First-principles data

| compound | symmetry | functional | valence-band spin splitting Δ<sub>v</sub> [meV] | α (VB spin splitting) [eV Å] | conduction-band spin splitting Δ<sub>c</sub> [meV] | spin-splitting parameter α of the conduction band [eV Å] |
|---|---|---|---|---|---|---|
| Ge2TeS | P21/m | r²SCAN + SOC | 0.00 | 0.00 | 0.00 | 0.00 |
| O8 P2 Rb1 Ta1 | No. 147 | r²SCAN + SOC | 0.00 | 0.00 | 0.00 | 0.00 |